DFT results

[r2SCAN] amorphous Hf51Zr29Al20 oxide (remark: a learned potential made the glass): dielectric constant κ (static) = 19.860
[r2SCAN] amorphous iron-tantalum (90 at.% Fe and 10 at.% Ta) (remark: a learned potential made the glass; this method failed its lab check): lattice thermal conductivity at 300 K = 0.78 W/m-K
[r2SCAN+rVV10] amorphous In0.7Si0.3Ox (remark: a learned potential made the glass): ion-clamped dielectric constant = 3.63, static dielectric constant κ = 12.5
[r2SCAN+rVV10] amorphous Al76Zr18Si6 oxide (remark: a learned potential made the glass): vibrational specific heat (harmonic, T = 100 K) = 0.205 J/g·K, vibrational specific heat (harmonic, T = 150 K) = 0.352 J/g·K, vibrational specific heat (harmonic, T = 200 K) = 0.481 J/g·K, vibrational specific heat (harmonic, T = 250 K) = 0.586 J/g·K, vibrational specific heat (harmonic, T = 300 K) = 0.668 J/g·K, vibrational specific heat (harmonic, T = 400 K) = 0.781 J/g·K